First-principles data

crystal; space group; system; functional; remark; result
SrMg2O3; Immm; -; SCAN0; -; calculated E_g 6.1 eV
In2Hf2O7; C2/m; on the lattice of Ga2Hf2O7; r²SCAN+rVV10; doubtful; hole conductivity effective mass (directional harmonic mean) 2.302 m_0
V2S5; Pmmn; -; rVV10; -; volume 25 A^3/atom
ordered Al0.5In0.5Bi2Se4; P2/m; uniaxial strain ∥ [100]: -2%; DFT-PBEsol; doubtful: it relaxed to a cell whose proportions differ from the given one's by over 8%; calculated E_g 0.0 eV
Co8NiIr; P3m1; -; rMS-RPBEl; -; "near-Fermi-level density of states (DOS, window half-width ≈ 0.2 eV) 0.766 states/eV per atom; DOS spin polarization near E_F -46.18 %; maximum atom-resolved spin moment 1.824 μ_B"
La6InGa2; P-62m; -; r²SCAN+SOC; -; volume 32 A^3/atom
Mg2PbZnTe4; Pm; +0.5% uniaxial strain along [100]; DFT-r2SCAN; -; calculated E_g 1.0 eV
Cs2Rb2HgSb2; R-3m; +1% biaxial strain in the (0001) plane; DFT-HSE06; -; "unit-cell edge length a 6.467 angstrom; lattice parameter c 31.54 angstrom; density 3.841 g/cc; average distance from each atom to its closest neighbor 3.358 angstrom; shortest Sb nearest-neighbour distance 2.670 angstrom; maximum first-shell Sb–neighbour separation r_max 2.670 angstrom"